Compound & Symmetry & Method & N(E) within ~0.4 eV of E$_{F}$ [states/eV per atom] \\
\hline
Mg2Sc2Pd3Pt9 & I4/mmm & LDA & 0.801 \\